Relaxed structures from a DFT study of the reaction In(CH3)2* → InCH3* + CH3* (decomposition of an adsorbed fragment; the group's CH3 moves to a surface Ge atom that is three or more bonds from its site, and its In atom bonds to a surface Ge atom that is two bonds from its site) at the two atoms of one dimer (Ge-In(CH3)2 and Ge-CH3) on otherwise clean Ge(001)-2×1

They can include metastable forms and reference structures, such as a clean host or a free molecule. Learned potentials proposed many of the starting structures, and made any amorphous part.

A slab (C3Ge112H41In), relaxed in r2SCAN+rVV10 with the first 64 atoms held:
157
Lattice="16.001 0 0 0 16.001 0 0 0 25" pbc="T T F"
H 2 0.829 6
H 6 0.829 6
H 10.001 0.829 6
H 14.001 0.829 6
H 2 3.171 6
H 6 3.171 6
H 10.001 3.171 6
H 14.001 3.171 6
H 2 4.829 6
H 6 4.829 6
H 10.001 4.829 6
H 14.001 4.829 6
H 2 7.171 6
H 6 7.171 6
H 10.001 7.171 6
H 14.001 7.171 6
H 2 8.83 6
H 6 8.83 6
H 10.001 8.83 6
H 14.001 8.83 6
H 2 11.172 6
H 6 11.172 6
H 10.001 11.172 6
H 14.001 11.172 6
H 2 12.83 6
H 6 12.83 6
H 10.001 12.83 6
H 14.001 12.83 6
H 2 15.172 6
H 6 15.172 6
H 10.001 15.172 6
H 14.001 15.172 6
Ge 2 2 7
Ge 6 2 7
Ge 10.001 2 7
Ge 14.001 2 7
Ge 2 6 7
Ge 6 6 7
Ge 10.001 6 7
Ge 14.001 6 7
Ge 2 10.001 7
Ge 6 10.001 7
Ge 10.001 10.001 7
Ge 14.001 10.001 7
Ge 2 14.001 7
Ge 6 14.001 7
Ge 10.001 14.001 7
Ge 14.001 14.001 7
Ge 0 2 8.414
Ge 4 2 8.414
Ge 8.001 2 8.414
Ge 12.001 2 8.414
Ge 0 6 8.414
Ge 4 6 8.414
Ge 8.001 6 8.414
Ge 12.001 6 8.414
Ge 0 10.001 8.414
Ge 4 10.001 8.414
Ge 8.001 10.001 8.414
Ge 12.001 10.001 8.414
Ge 0 14.001 8.414
Ge 4 14.001 8.414
Ge 8.001 14.001 8.414
Ge 12.001 14.001 8.414
Ge 4.029 -0.001 9.83
Ge 15.961 0 9.816
Ge 4.035 4.004 9.826
Ge 7.947 4.002 9.827
Ge 12.024 4.002 9.845
Ge 15.972 3.998 9.83
Ge 4.017 7.994 9.829
Ge 7.948 7.997 9.829
Ge 12.055 7.992 9.805
Ge 15.976 7.999 9.813
Ge 4.028 12.005 9.812
Ge 7.95 12.003 9.811
Ge 12.063 12.013 9.814
Ge 15.987 12.007 9.825
Ge 7.965 15.996 9.842
Ge 12.041 15.996 9.829
Ge 1.985 0.001 11.147
Ge 10.02 7.955 11.103
Ge 10.007 12.018 11.093
Ge 2.006 4.012 11.158
Ge 9.968 4.013 11.169
Ge 1.981 7.998 11.164
Ge 2.015 11.985 11.162
Ge 10.015 15.99 11.175
Ge 5.995 0.007 11.346
Ge 14.004 0.009 11.327
Ge 5.995 4.025 11.341
Ge 14.003 4.006 11.338
Ge 5.977 7.979 11.337
Ge 14.012 7.993 11.302
Ge 5.985 11.996 11.306
Ge 14.023 12.012 11.327
Ge 10.056 9.996 12.385
Ge 1.992 1.998 12.53
Ge 2.018 5.997 12.547
Ge 1.992 14.002 12.527
Ge 9.991 1.999 12.557
Ge 9.939 6.013 12.569
Ge 2.043 9.998 12.55
Ge 9.968 13.956 12.567
Ge 5.972 2.016 12.794
Ge 14.02 2.006 12.801
Ge 14.045 6.012 12.79
Ge 5.931 10.001 12.754
Ge 14.094 9.996 12.752
Ge 5.952 13.987 12.784
Ge 14.031 14.011 12.794
Ge 5.962 6.006 12.851
Ge 8.13 10.012 13.843
Ge 11.951 9.953 13.982
Ge 0.103 1.88 14.142
Ge 11.921 1.891 14.134
Ge 3.893 2.148 14.139
Ge 8.056 2.164 14.138
Ge 3.852 5.957 14.147
Ge 11.915 6.06 14.079
Ge 3.886 13.866 14.14
Ge 0.109 14.129 14.147
Ge 11.929 14.185 14.128
Ge 8.072 5.936 14.191
Ge 0.117 6.171 14.156
Ge 0.139 9.835 14.153
Ge 3.88 10.033 14.159
Ge 8.028 13.94 14.153
Ge 3.013 0.009 14.922
Ge 1.002 4.024 14.904
Ge 10.965 3.988 14.946
Ge 1.009 11.983 14.907
Ge 11.099 12.036 14.885
Ge 8.979 0.057 14.954
Ge 8.687 8.106 15.317
Ge 11.191 8.057 15.339
Ge 3.209 7.991 15.38
Ge 8.676 11.876 15.415
Ge 11.376 0.03 15.75
Ge 3.375 4.036 15.717
Ge 3.389 11.97 15.712
Ge 0.623 0.006 15.754
Ge 8.59 4.026 15.763
Ge 0.655 8.003 15.808
H 5.18 7.878 17.017
C 4.099 7.955 17.148
H 13.058 8.039 17.071
C 11.972 8.107 17.143
In 7.847 9.874 17.118
H 11.702 9.043 17.633
H 3.752 7.089 17.712
H 11.594 7.269 17.728
H 3.862 8.863 17.702
H 5.549 10.835 18.164
C 6.393 10.343 18.649
H 6.06 9.437 19.151
H 6.852 11.028 19.362

A slab (C3Ge112H41In), relaxed in r2SCAN+rVV10 with the first 64 atoms held:
157
Lattice="16.001 0 0 0 16.001 0 0 0 25" pbc="T T F"
H 2 0.829 6
H 6 0.829 6
H 10.001 0.829 6
H 14.001 0.829 6
H 2 3.171 6
H 6 3.171 6
H 10.001 3.171 6
H 14.001 3.171 6
H 2 4.829 6
H 6 4.829 6
H 10.001 4.829 6
H 14.001 4.829 6
H 2 7.171 6
H 6 7.171 6
H 10.001 7.171 6
H 14.001 7.171 6
H 2 8.83 6
H 6 8.83 6
H 10.001 8.83 6
H 14.001 8.83 6
H 2 11.172 6
H 6 11.172 6
H 10.001 11.172 6
H 14.001 11.172 6
H 2 12.83 6
H 6 12.83 6
H 10.001 12.83 6
H 14.001 12.83 6
H 2 15.172 6
H 6 15.172 6
H 10.001 15.172 6
H 14.001 15.172 6
Ge 2 2 7
Ge 6 2 7
Ge 10.001 2 7
Ge 14.001 2 7
Ge 2 6 7
Ge 6 6 7
Ge 10.001 6 7
Ge 14.001 6 7
Ge 2 10.001 7
Ge 6 10.001 7
Ge 10.001 10.001 7
Ge 14.001 10.001 7
Ge 2 14.001 7
Ge 6 14.001 7
Ge 10.001 14.001 7
Ge 14.001 14.001 7
Ge 0 2 8.414
Ge 4 2 8.414
Ge 8.001 2 8.414
Ge 12.001 2 8.414
Ge 0 6 8.414
Ge 4 6 8.414
Ge 8.001 6 8.414
Ge 12.001 6 8.414
Ge 0 10.001 8.414
Ge 4 10.001 8.414
Ge 8.001 10.001 8.414
Ge 12.001 10.001 8.414
Ge 0 14.001 8.414
Ge 4 14.001 8.414
Ge 8.001 14.001 8.414
Ge 12.001 14.001 8.414
Ge 7.967 0 9.836
Ge 15.948 -0.001 9.822
Ge 4.047 4.003 9.827
Ge 7.959 4.001 9.823
Ge 12.015 4.002 9.838
Ge 15.967 3.998 9.828
Ge 4.034 7.993 9.824
Ge 7.959 7.996 9.825
Ge 12.042 7.991 9.803
Ge 15.973 8 9.814
Ge 4.041 12.006 9.814
Ge 7.97 12.004 9.812
Ge 12.048 12.015 9.816
Ge 15.978 12.005 9.829
Ge 4.03 15.999 9.838
Ge 12.023 15.996 9.833
Ge 2.009 4.001 11.146
Ge 1.992 7.999 11.147
Ge 10.018 7.975 11.117
Ge 10.01 12.032 11.122
Ge 9.973 4.023 11.176
Ge 2.018 11.994 11.152
Ge 1.975 15.999 11.151
Ge 9.996 15.988 11.184
Ge 6.003 -0.001 11.349
Ge 6.012 4.013 11.339
Ge 13.994 3.99 11.327
Ge 5.992 7.979 11.333
Ge 14.004 7.999 11.295
Ge 6.005 12.001 11.301
Ge 14.01 12.023 11.326
Ge 13.988 15.996 11.333
Ge 10.084 10.005 12.406
Ge 2.001 2 12.537
Ge 9.992 2.008 12.547
Ge 2.04 5.999 12.523
Ge 2.07 9.994 12.531
Ge 1.999 13.996 12.54
Ge 9.937 6.026 12.567
Ge 9.993 13.978 12.584
Ge 5.989 10.005 12.742
Ge 14.011 9.999 12.744
Ge 6.003 2.008 12.799
Ge 13.995 1.997 12.799
Ge 6.009 5.997 12.838
Ge 13.982 6.006 12.76
Ge 5.998 13.983 12.796
Ge 13.98 14.006 12.818
Ge 8.169 9.996 13.858
Ge 11.912 10.008 14.034
Ge 0.085 1.855 14.134
Ge 11.908 1.864 14.141
Ge 3.914 2.131 14.133
Ge 8.085 2.142 14.149
Ge 3.892 5.902 14.114
Ge 0.08 6.043 14.079
Ge 11.89 6.055 14.098
Ge 0.101 9.963 14.071
Ge 3.928 10.079 14.13
Ge 3.916 13.866 14.134
Ge 0.083 14.145 14.137
Ge 8.097 5.954 14.213
Ge 8.062 13.908 14.191
Ge 11.879 14.095 14.152
Ge 1.029 3.958 14.924
Ge 10.963 3.967 14.946
Ge 1.04 12.045 14.929
Ge 3.022 15.999 14.922
Ge 9.02 0.028 14.959
Ge 3.381 7.985 15.313
Ge 11.201 8.064 15.345
Ge 11.272 11.999 15.307
Ge 0.851 8.004 15.354
Ge 8.687 8.112 15.373
Ge 8.76 11.839 15.415
Ge 3.408 4.018 15.728
Ge 3.426 11.978 15.728
Ge 11.405 15.992 15.742
Ge 0.63 -0.001 15.75
Ge 8.592 4.019 15.765
H 13.055 7.988 17.096
In 7.842 9.975 17.135
H 5.104 7.832 17.173
C 4.017 7.925 17.175
C 11.97 8.075 17.158
H 3.59 7.057 17.678
H 11.57 7.242 17.734
H 3.732 8.833 17.705
H 11.714 9.014 17.65
H 5.467 10.667 18.242
C 6.35 10.211 18.691
H 6.09 9.255 19.14
H 6.754 10.885 19.446

A slab (C3Ge112H41In), relaxed in r2SCAN+rVV10 with the first 64 atoms held:
157
Lattice="16.001 0 0 0 16.001 0 0 0 25" pbc="T T F"
H 2 0.829 6
H 6 0.829 6
H 10.001 0.829 6
H 14.001 0.829 6
H 2 3.171 6
H 6 3.171 6
H 10.001 3.171 6
H 14.001 3.171 6
H 2 4.829 6
H 6 4.829 6
H 10.001 4.829 6
H 14.001 4.829 6
H 2 7.171 6
H 6 7.171 6
H 10.001 7.171 6
H 14.001 7.171 6
H 2 8.83 6
H 6 8.83 6
H 10.001 8.83 6
H 14.001 8.83 6
H 2 11.172 6
H 6 11.172 6
H 10.001 11.172 6
H 14.001 11.172 6
H 2 12.83 6
H 6 12.83 6
H 10.001 12.83 6
H 14.001 12.83 6
H 2 15.172 6
H 6 15.172 6
H 10.001 15.172 6
H 14.001 15.172 6
Ge 2 2 7
Ge 6 2 7
Ge 10.001 2 7
Ge 14.001 2 7
Ge 2 6 7
Ge 6 6 7
Ge 10.001 6 7
Ge 14.001 6 7
Ge 2 10.001 7
Ge 6 10.001 7
Ge 10.001 10.001 7
Ge 14.001 10.001 7
Ge 2 14.001 7
Ge 6 14.001 7
Ge 10.001 14.001 7
Ge 14.001 14.001 7
Ge 0 2 8.414
Ge 4 2 8.414
Ge 8.001 2 8.414
Ge 12.001 2 8.414
Ge 0 6 8.414
Ge 4 6 8.414
Ge 8.001 6 8.414
Ge 12.001 6 8.414
Ge 0 10.001 8.414
Ge 4 10.001 8.414
Ge 8.001 10.001 8.414
Ge 12.001 10.001 8.414
Ge 0 14.001 8.414
Ge 4 14.001 8.414
Ge 8.001 14.001 8.414
Ge 12.001 14.001 8.414
Ge 4.061 -0.001 9.824
Ge 15.975 0.003 9.832
Ge 4.015 4.002 9.836
Ge 7.952 4.002 9.828
Ge 12.004 4.002 9.837
Ge 15.925 4 9.827
Ge 4.052 7.995 9.814
Ge 7.982 7.999 9.815
Ge 12.057 7.991 9.816
Ge 15.983 7.997 9.825
Ge 4.016 12.006 9.818
Ge 7.947 12.004 9.816
Ge 12.041 12.012 9.804
Ge 15.952 12.005 9.817
Ge 7.996 15.994 9.835
Ge 12.049 15.996 9.84
Ge 2.028 0.005 11.143
Ge 1.958 3.998 11.144
Ge 10.024 7.935 11.126
Ge 2.029 7.995 11.143
Ge 1.978 12.001 11.145
Ge 10 12.015 11.104
Ge 10.026 0.006 11.195
Ge 9.962 4.004 11.177
Ge 6.032 0.006 11.328
Ge 14.017 0.031 11.35
Ge 5.987 4.009 11.335
Ge 13.965 3.998 11.344
Ge 6.016 7.98 11.305
Ge 14.021 7.972 11.324
Ge 5.975 12.011 11.313
Ge 13.99 12.018 11.316
Ge 10.071 9.988 12.391
Ge 1.994 1.999 12.542
Ge 1.987 5.999 12.538
Ge 2.016 9.998 12.53
Ge 1.997 14.003 12.528
Ge 10.049 2.009 12.571
Ge 9.992 5.997 12.58
Ge 9.979 13.956 12.57
Ge 5.985 9.995 12.725
Ge 14.051 10 12.736
Ge 6.003 2.004 12.79
Ge 13.939 2.015 12.842
Ge 6.015 6.007 12.811
Ge 13.947 5.996 12.818
Ge 5.979 14.003 12.792
Ge 14.013 14.014 12.79
Ge 8.159 10.021 13.866
Ge 11.943 9.94 14.008
Ge 3.915 1.877 14.13
Ge 0.064 2.138 14.126
Ge 8.096 2.108 14.119
Ge 0.06 5.86 14.125
Ge 3.911 6.125 14.12
Ge 3.933 9.868 14.125
Ge 0.105 10.122 14.122
Ge 0.096 13.88 14.13
Ge 3.901 14.137 14.133
Ge 11.858 2.098 14.213
Ge 11.854 5.875 14.156
Ge 8.103 5.981 14.164
Ge 8.053 13.944 14.167
Ge 11.932 14.197 14.151
Ge 0.981 0.019 14.917
Ge 3.007 4.003 14.919
Ge 0.979 7.981 14.911
Ge 3.021 11.997 14.909
Ge 11.108 12.04 14.893
Ge 9.057 0.039 14.961
Ge 11.27 7.982 15.321
Ge 8.763 8.094 15.315
Ge 8.69 11.896 15.446
Ge 8.893 4.029 15.466
Ge 3.374 0.009 15.745
Ge 11.428 0.095 15.711
Ge 0.619 3.999 15.742
Ge 3.375 7.992 15.729
Ge 0.629 11.997 15.736
Ge 11.439 4.013 15.801
H 6.857 3.958 17.032
In 7.667 9.841 16.966
H 13.051 8.158 17.132
C 7.934 3.976 17.193
C 11.962 8.116 17.159
H 5.332 11.142 17.343
H 11.576 9.013 17.642
H 8.234 3.088 17.749
H 11.653 7.235 17.722
H 8.198 4.862 17.772
C 5.797 10.353 17.936
H 5.142 9.484 17.984
H 6.003 10.728 18.938

A slab (C3Ge112H41In), relaxed in r2SCAN+rVV10 with the first 64 atoms held:
157
Lattice="16.001 0 0 0 16.001 0 0 0 25" pbc="T T F"
H 2 0.829 6
H 6 0.829 6
H 10.001 0.829 6
H 14.001 0.829 6
H 2 3.171 6
H 6 3.171 6
H 10.001 3.171 6
H 14.001 3.171 6
H 2 4.829 6
H 6 4.829 6
H 10.001 4.829 6
H 14.001 4.829 6
H 2 7.171 6
H 6 7.171 6
H 10.001 7.171 6
H 14.001 7.171 6
H 2 8.83 6
H 6 8.83 6
H 10.001 8.83 6
H 14.001 8.83 6
H 2 11.172 6
H 6 11.172 6
H 10.001 11.172 6
H 14.001 11.172 6
H 2 12.83 6
H 6 12.83 6
H 10.001 12.83 6
H 14.001 12.83 6
H 2 15.172 6
H 6 15.172 6
H 10.001 15.172 6
H 14.001 15.172 6
Ge 2 2 7
Ge 6 2 7
Ge 10.001 2 7
Ge 14.001 2 7
Ge 2 6 7
Ge 6 6 7
Ge 10.001 6 7
Ge 14.001 6 7
Ge 2 10.001 7
Ge 6 10.001 7
Ge 10.001 10.001 7
Ge 14.001 10.001 7
Ge 2 14.001 7
Ge 6 14.001 7
Ge 10.001 14.001 7
Ge 14.001 14.001 7
Ge 0 2 8.414
Ge 4 2 8.414
Ge 8.001 2 8.414
Ge 12.001 2 8.414
Ge 0 6 8.414
Ge 4 6 8.414
Ge 8.001 6 8.414
Ge 12.001 6 8.414
Ge 0 10.001 8.414
Ge 4 10.001 8.414
Ge 8.001 10.001 8.414
Ge 12.001 10.001 8.414
Ge 0 14.001 8.414
Ge 4 14.001 8.414
Ge 8.001 14.001 8.414
Ge 12.001 14.001 8.414
Ge 4.071 0.002 9.833
Ge 8 0 9.831
Ge 12.038 0.005 9.84
Ge 15.971 0.001 9.838
Ge 4.019 3.999 9.827
Ge 7.963 3.997 9.814
Ge 12.017 3.986 9.811
Ge 15.931 4.002 9.827
Ge 4.066 8.005 9.813
Ge 7.999 8.003 9.817
Ge 12.055 8.009 9.809
Ge 15.971 7.999 9.823
Ge 4.034 11.998 9.834
Ge 7.957 12.001 9.823
Ge 11.995 11.998 9.823
Ge 15.928 12.002 9.82
Ge 2.033 0.005 11.146
Ge 1.966 3.998 11.148
Ge 9.988 3.96 11.136
Ge 2.027 8.001 11.122
Ge 10.038 8.007 11.137
Ge 1.966 12.021 11.129
Ge 10.015 0.022 11.199
Ge 9.969 11.972 11.178
Ge 6.046 0.006 11.34
Ge 14.007 0.015 11.347
Ge 5.99 3.982 11.303
Ge 13.966 3.978 11.325
Ge 6.029 8.016 11.306
Ge 14.01 7.989 11.322
Ge 6.003 12.005 11.339
Ge 13.955 12.012 11.317
Ge 10.116 5.98 12.429
Ge 1.989 2.004 12.548
Ge 2.023 6.021 12.537
Ge 1.988 10.003 12.493
Ge 1.994 14.002 12.545
Ge 9.995 13.986 12.539
Ge 10.015 2.02 12.61
Ge 9.942 9.97 12.568
Ge 6.066 5.994 12.714
Ge 6.037 2.014 12.81
Ge 13.921 2.001 12.831
Ge 13.939 5.985 12.771
Ge 6.083 10 12.797
Ge 13.952 10.004 12.756
Ge 6.034 14.007 12.805
Ge 13.97 14.002 12.792
Ge 8.212 5.996 13.889
Ge 3.943 10.013 14.025
Ge 3.932 1.867 14.12
Ge 0.048 2.112 14.114
Ge 0.041 5.815 14.078
Ge 11.876 5.848 14.115
Ge 3.994 6.024 14.088
Ge 11.88 9.924 14.116
Ge 0.05 10.152 14.068
Ge 0.063 13.88 14.123
Ge 3.935 14.165 14.127
Ge 8.084 2.131 14.234
Ge 11.853 2.063 14.214
Ge 8.124 10.031 14.235
Ge 8.115 13.881 14.156
Ge 11.896 14.142 14.151
Ge 0.972 0.001 14.92
Ge 3.001 3.959 14.942
Ge 0.763 7.98 14.876
Ge 10.964 12.027 14.946
Ge 2.989 12.071 14.926
Ge 9.051 0.006 14.96
Ge 11.214 7.886 15.339
Ge 3.229 8.036 15.287
Ge 8.921 4.161 15.427
Ge 8.691 7.885 15.417
Ge 3.368 0.015 15.741
Ge 11.422 0.057 15.705
Ge 0.597 3.984 15.727
Ge 0.592 11.994 15.723
Ge 11.479 4.01 15.761
Ge 8.591 11.99 15.765
In 7.726 5.917 17.035
H 13.046 8.02 17.113
C 11.959 7.948 17.162
C 3.616 8.197 17.206
H 4.69 8.295 17.356
H 5.079 5.593 17.582
H 3.116 9.093 17.576
H 11.686 7.034 17.69
H 3.249 7.325 17.746
H 11.563 8.811 17.698
C 5.927 5.76 18.25
H 5.752 6.653 18.846
H 6.04 4.893 18.901

A slab (C3Ge112H41In), relaxed in r2SCAN+rVV10 with the first 64 atoms held:
157
Lattice="16.001 0 0 0 16.001 0 0 0 25" pbc="T T F"
H 2 0.829 6
H 6 0.829 6
H 10.001 0.829 6
H 14.001 0.829 6
H 2 3.171 6
H 6 3.171 6
H 10.001 3.171 6
H 14.001 3.171 6
H 2 4.829 6
H 6 4.829 6
H 10.001 4.829 6
H 14.001 4.829 6
H 2 7.171 6
H 6 7.171 6
H 10.001 7.171 6
H 14.001 7.171 6
H 2 8.83 6
H 6 8.83 6
H 10.001 8.83 6
H 14.001 8.83 6
H 2 11.172 6
H 6 11.172 6
H 10.001 11.172 6
H 14.001 11.172 6
H 2 12.83 6
H 6 12.83 6
H 10.001 12.83 6
H 14.001 12.83 6
H 2 15.172 6
H 6 15.172 6
H 10.001 15.172 6
H 14.001 15.172 6
Ge 2 2 7
Ge 6 2 7
Ge 10.001 2 7
Ge 14.001 2 7
Ge 2 6 7
Ge 6 6 7
Ge 10.001 6 7
Ge 14.001 6 7
Ge 2 10.001 7
Ge 6 10.001 7
Ge 10.001 10.001 7
Ge 14.001 10.001 7
Ge 2 14.001 7
Ge 6 14.001 7
Ge 10.001 14.001 7
Ge 14.001 14.001 7
Ge 0 2 8.414
Ge 4 2 8.414
Ge 8.001 2 8.414
Ge 12.001 2 8.414
Ge 0 6 8.414
Ge 4 6 8.414
Ge 8.001 6 8.414
Ge 12.001 6 8.414
Ge 0 10.001 8.414
Ge 4 10.001 8.414
Ge 8.001 10.001 8.414
Ge 12.001 10.001 8.414
Ge 0 14.001 8.414
Ge 4 14.001 8.414
Ge 8.001 14.001 8.414
Ge 12.001 14.001 8.414
Ge 7.985 0.002 9.826
Ge 15.976 -0.001 9.83
Ge 4.021 4.002 9.833
Ge 7.943 4.001 9.829
Ge 12.002 4.002 9.831
Ge 15.936 3.999 9.822
Ge 4.06 7.994 9.816
Ge 7.985 7.997 9.816
Ge 12.063 7.992 9.811
Ge 15.989 8 9.824
Ge 4.014 12.005 9.82
Ge 7.955 12.002 9.819
Ge 12.031 12.012 9.81
Ge 15.942 12.003 9.822
Ge 4.062 15.999 9.828
Ge 12.044 15.997 9.836
Ge 2.026 0 11.144
Ge 1.967 3.998 11.142
Ge 2.034 7.999 11.143
Ge 10.033 7.985 11.121
Ge 1.972 12.002 11.144
Ge 9.997 12.029 11.123
Ge 9.963 4.02 11.172
Ge 10.009 15.99 11.173
Ge 6.033 -0.001 11.336
Ge 5.983 4.008 11.348
Ge 13.966 3.994 11.325
Ge 6.022 7.982 11.314
Ge 14.025 8.001 11.319
Ge 5.977 12.007 11.308
Ge 13.979 12.012 11.327
Ge 14.015 15.992 11.341
Ge 10.101 10.006 12.423
Ge 1.995 2 12.535
Ge 9.991 2.006 12.546
Ge 1.992 5.998 12.531
Ge 2.017 10.001 12.534
Ge 1.991 14.001 12.534
Ge 9.938 6.025 12.556
Ge 9.999 13.991 12.562
Ge 6.005 9.998 12.731
Ge 6 1.999 12.8
Ge 13.992 1.998 12.795
Ge 6.021 6.007 12.825
Ge 13.999 6 12.777
Ge 14.018 10.001 12.771
Ge 5.995 13.99 12.797
Ge 13.967 13.998 12.816
Ge 8.179 10.003 13.868
Ge 3.909 1.868 14.131
Ge 11.907 1.857 14.145
Ge 0.08 2.122 14.129
Ge 8.085 2.13 14.148
Ge 0.079 5.865 14.131
Ge 11.891 6.047 14.085
Ge 3.91 6.124 14.119
Ge 3.943 9.866 14.122
Ge 11.911 10.011 14.058
Ge 0.097 10.125 14.121
Ge 0.074 13.864 14.129
Ge 3.906 14.129 14.127
Ge 11.858 14.071 14.14
Ge 8.1 5.949 14.204
Ge 8.07 13.904 14.169
Ge 3.009 3.999 14.916
Ge 10.958 3.963 14.938
Ge 0.988 7.995 14.91
Ge 3.025 11.992 14.912
Ge 0.979 15.991 14.916
Ge 9.024 0.018 14.96
Ge 11.281 12 15.337
Ge 11.208 8.047 15.351
Ge 8.698 8.091 15.369
Ge 8.773 11.86 15.423
Ge 0.618 3.993 15.742
Ge 3.381 7.993 15.729
Ge 0.635 11.992 15.737
Ge 3.371 15.998 15.743
Ge 11.407 15.975 15.738
Ge 8.587 4.014 15.757
In 7.662 9.968 16.986
H 13.047 8.055 17.122
H 13.078 11.912 17.145
C 11.961 7.976 17.17
C 11.991 11.988 17.175
H 5.042 10.571 17.296
H 11.687 7.029 17.636
H 11.583 11.145 17.732
H 11.711 12.916 17.673
H 11.565 8.796 17.769
C 5.759 10.163 18.011
H 5.407 9.196 18.364
H 5.872 10.856 18.844

A slab (C3Ge112H41In), relaxed in r2SCAN+rVV10 with the first 64 atoms held:
157
Lattice="16.001 0 0 0 16.001 0 0 0 25" pbc="T T F"
H 2 0.829 6
H 6 0.829 6
H 10.001 0.829 6
H 14.001 0.829 6
H 2 3.171 6
H 6 3.171 6
H 10.001 3.171 6
H 14.001 3.171 6
H 2 4.829 6
H 6 4.829 6
H 10.001 4.829 6
H 14.001 4.829 6
H 2 7.171 6
H 6 7.171 6
H 10.001 7.171 6
H 14.001 7.171 6
H 2 8.83 6
H 6 8.83 6
H 10.001 8.83 6
H 14.001 8.83 6
H 2 11.172 6
H 6 11.172 6
H 10.001 11.172 6
H 14.001 11.172 6
H 2 12.83 6
H 6 12.83 6
H 10.001 12.83 6
H 14.001 12.83 6
H 2 15.172 6
H 6 15.172 6
H 10.001 15.172 6
H 14.001 15.172 6
Ge 2 2 7
Ge 6 2 7
Ge 10.001 2 7
Ge 14.001 2 7
Ge 2 6 7
Ge 6 6 7
Ge 10.001 6 7
Ge 14.001 6 7
Ge 2 10.001 7
Ge 6 10.001 7
Ge 10.001 10.001 7
Ge 14.001 10.001 7
Ge 2 14.001 7
Ge 6 14.001 7
Ge 10.001 14.001 7
Ge 14.001 14.001 7
Ge 0 2 8.414
Ge 4 2 8.414
Ge 8.001 2 8.414
Ge 12.001 2 8.414
Ge 0 6 8.414
Ge 4 6 8.414
Ge 8.001 6 8.414
Ge 12.001 6 8.414
Ge 0 10.001 8.414
Ge 4 10.001 8.414
Ge 8.001 10.001 8.414
Ge 12.001 10.001 8.414
Ge 0 14.001 8.414
Ge 4 14.001 8.414
Ge 8.001 14.001 8.414
Ge 12.001 14.001 8.414
Ge 7.985 0.002 9.825
Ge 15.976 -0.001 9.83
Ge 4.022 4.002 9.833
Ge 7.942 4.001 9.829
Ge 12 4.002 9.831
Ge 15.935 3.999 9.822
Ge 4.06 7.995 9.817
Ge 7.985 7.998 9.817
Ge 12.063 7.992 9.811
Ge 15.989 8 9.824
Ge 4.015 12.005 9.82
Ge 7.955 12.002 9.82
Ge 12.031 12.012 9.81
Ge 15.943 12.003 9.822
Ge 4.062 15.999 9.828
Ge 12.044 15.997 9.835
Ge 2.027 0.001 11.144
Ge 1.966 3.998 11.141
Ge 2.034 8 11.145
Ge 10.033 7.985 11.121
Ge 1.972 12.001 11.144
Ge 9.997 12.027 11.124
Ge 9.961 4.019 11.173
Ge 10.009 15.991 11.171
Ge 6.033 -0.001 11.336
Ge 5.983 4.009 11.348
Ge 13.964 3.994 11.325
Ge 6.022 7.981 11.315
Ge 14.025 8.001 11.319
Ge 5.978 12.006 11.309
Ge 13.978 12.012 11.325
Ge 14.015 15.992 11.34
Ge 10.098 10.006 12.426
Ge 1.995 2.001 12.535
Ge 9.991 2.005 12.547
Ge 1.989 5.998 12.53
Ge 2.019 10.001 12.537
Ge 1.991 14.001 12.534
Ge 9.935 6.025 12.556
Ge 10.001 13.991 12.559
Ge 6.006 9.998 12.733
Ge 6.001 1.999 12.801
Ge 13.991 1.999 12.795
Ge 6.021 6.008 12.826
Ge 13.996 5.999 12.776
Ge 14.016 10.002 12.77
Ge 5.996 13.99 12.796
Ge 13.967 13.999 12.814
Ge 8.178 10.002 13.874
Ge 3.909 1.866 14.131
Ge 11.907 1.857 14.145
Ge 0.08 2.121 14.128
Ge 8.084 2.133 14.15
Ge 0.075 5.861 14.129
Ge 11.887 6.048 14.084
Ge 3.907 6.118 14.116
Ge 3.945 9.863 14.128
Ge 11.91 10.01 14.059
Ge 0.094 10.126 14.119
Ge 0.073 13.863 14.127
Ge 3.906 14.125 14.127
Ge 11.859 14.071 14.136
Ge 8.1 5.955 14.207
Ge 8.073 13.907 14.165
Ge 3.008 3.995 14.917
Ge 10.956 3.963 14.938
Ge 0.978 7.992 14.905
Ge 3.027 11.988 14.916
Ge 0.978 15.99 14.915
Ge 9.025 0.02 14.959
Ge 11.283 12.002 15.334
Ge 11.206 8.047 15.352
Ge 8.696 8.096 15.382
Ge 8.776 11.866 15.42
Ge 0.615 3.991 15.742
Ge 3.367 7.983 15.722
Ge 0.632 11.992 15.737
Ge 3.37 15.995 15.74
Ge 11.409 15.973 15.736
Ge 8.586 4.018 15.758
In 7.681 9.987 17.004
H 13.064 7.919 17.093
C 11.977 7.971 17.163
H 13.073 11.888 17.151
C 11.988 12.001 17.174
H 5.044 9.595 17.578
H 11.606 7.084 17.678
H 11.695 8.858 17.729
H 11.55 11.184 17.748
H 11.737 12.948 17.652
C 5.808 10.188 18.08
H 5.523 11.24 18.096
H 5.928 9.824 19.1
